We ran r²SCAN on an O atom (bonded to 1 In and 2 Ga; 3.71 Å from the defect) at interstitial H (charge +1; as a hydroxyl; nearest metals Ga at 2.3 Å, Ga at 2.4 Å, Ga at 2.7 Å, Ga at 2.8 Å and In at 2.9 Å) in a-InGaO (In:Ga = 1:1) (remark: such values missed their lab check; a learned potential made the glass) and found that its ¹⁷O quadrupole coupling constant (C_Q) is 5.91 MHz and its asymmetry parameter of the nuclear quadrupole interaction is 0.07.
We ran RPBE on diffusion of the Si self-interstitial along the coincidence interface of C54 TiSi2(001) with Ti-terminated TiN(111) (interface built from 7 and 19 surface cells respectively, rotated 4.2° relative to each other, TiN strain components -3.1% and -3.6%, shortest cell edge a and longest c) (remark: the same calculation in r2SCAN missed its lab check; an idealized interface; the host has moments that may be an artifact; not relaxed in its magnetic state; may depend on the cell's width; the interface was relaxed in a higher electronic state) and found that its migration energy along [110] is 1.16 eV, its migration activation energy in-plane, at right angles to [110] is 1.16 eV, its lowest activation energy for migration along the boundary minus that in the bulk is 1.08 eV and its migration barrier in the easiest direction minus the bulk's, plus the segregation energy is -1.26 eV.
When a potassium interstitial in Bi3SbTe6 (No. 166) (ordered phase of the alloy) is calculated with HSE (remark: a lower state may be missing; this method missed its lab check), the q_max (stable charge states) is 1 e and the minimum stable charge state is 0.00 e.
When a defect pair of an iron substitutional on gallium and a sulfur substitutional on nitrogen in wurtzite gallium nitride (No. 186) (charge 0, Cs symmetry, local vibrational mode: the 2nd highest of 3, in a phonon gap) is calculated with r²SCAN (remark: its lab check passed, but had no case like this), the mode frequency (harmonic) is 406 cm^-1 and the ω_harm (³²S → ³⁴S at the defect S atom) is 397 cm^-1.
We ran RPBE//rev-vdW-DF2 on the reaction Ru(C6H6)(chd)(g) + Al(CH3)3(g) → RuAl(s) + 37/18 C6H6(g) + 8/3 CH4(g) (chd: 1,3-cyclohexadiene) (remark: this method missed its lab check, putting depositions too far uphill) and found that its ZPE-uncorrected reaction energy (electronic energies only) is -4.32 eV, its free energy of reaction, ΔGr, at 200 °C and a partial pressure of 1 bar for each gas is -5.76 eV, its free energy of reaction, ΔGr, at 300 °C and a partial pressure of 1 bar for each gas is -6.05 eV and its free energy of reaction, ΔGr, at 400 °C and a partial pressure of 1 bar for each gas is -6.34 eV.
We ran RPBE on rescaled r2SCAN geometries on Ar bound to a monovacancy in tantalum (No. 229) (remark: not checked against measurements) and found that its log₁₀ cv for 50% Ar trapping at 100 °C (cv in vacancies per host atom) is -62.2, its log₁₀ cv for 50% Ar trapping at 400 °C (cv in vacancies per host atom) is -34.9 and its log₁₀ cv for 50% Ar trapping at 800 °C (cv in vacancies per host atom) is -22.3.
When Ru at the Σ17 (410)[001] symmetric tilt grain boundary in fcc Cu (one solute atom per 0.79 nm²) is calculated with GGA-PBEsol (remark: only its sign in r2SCAN was checked against measurements), the Rice-Wang embrittlement energy per solute atom, signed negative for embrittlers and positive for cohesion enhancers, solute not redistributed after cleavage is 0.98 eV.
We ran r2SCAN-D4//ωB97X-D3(BJ) on the gas-phase dissociative ionization e⁻ + Si(NMe2)(OMe)3 → Si(OMe)3 + NMe2⁺ (rearranged) + 2 e⁻ (remark: not checked against measurements) and found that its 0 K thermochemical limit for the reaction is 9.99 eV.
We ran harmonic transition-state theory on optB88-vdW//rev-vdW-DF2 on the loss of one H atom from adsorbed H2O to the Ir(111) surface, leaving OH* and H*, at a PF3 precoverage of 2.9 per nm² (1.03 nm² of surface per periodic cell) (remark: the same calculation in rev-vdW-DF2 missed its lab check on clean surfaces' barriers) and found that its log10 kf(200 °C) in s⁻¹ is 4.9, its log10 kf(300 °C) in s⁻¹ is 6.2, its log10 kf(400 °C) in s⁻¹ is 7.0 and its log10 of the site-normalized backward rate constant in s⁻¹ at unit coverages, 300 °C is 8.6.
When a normal Si-O bond close to the Si(001)/Si4O5N2 interface (1.4 Å into the amorphous Si4O5N2 from interface 1, total charge 0, reaction: among the atoms of Si-O + H2, a step that breaks H-H and forms Si-H and O-H) is calculated with r2SCAN+rVV10 + transition-state theory with a kT/h prefactor (remark: one path at one site in one model; a more direct path may be much lower; not checked against measurements), the log₁₀ of the forward reaction rate (s⁻¹) including zero-point energy at 125 °C is -23.5 and the log₁₀ of the forward reaction rate (s⁻¹) including zero-point energy at 400 °C is -8.4.
We ran LAK on r2SCAN geometries on Zn2SnO4 (P4122) with Ti at 3.1×10²¹ cm⁻³ on 12.5% of Zn sites (periodic supercell, dopant charge state q = 0, site next to 6 O, undoped r2SCAN cell parameters, SOC not included) (remark: not checked against measurements; one dopant per cell can't show mixed charge states; dopant states pin the Fermi level, so the carrier count is an estimate) and found that its no. of mobile electrons per dopant atom is 0.85.
We ran r²SCAN on an O atom (neighbours Ga at 1.85 Å (which has 5 O), Ga at 1.90 Å (5 O), Ga at 1.94 Å (4 O); 2.62 Å from the defect) at interstitial H (charge -1; as H on metal; nearest metals Ga at 1.7 Å, Ga at 1.8 Å, Ga at 2.6 Å, Ga at 2.9 Å and Ga at 3.2 Å) in amorphous-phase Ga2O3 (remark: not checked against measurements; a learned potential made the glass; usually not the lowest form at this charge; without the cell's charged background, about 0.2 eV higher per unit of positive charge; with the core hole its sign may differ) and found that its initial-state O 1s core-level binding energy shift relative to the O average in the defect-free film is -0.57 eV and its initial-state chemical shift of the O 1s XPS binding energy from the same atom's defect-free value is -1.37 eV.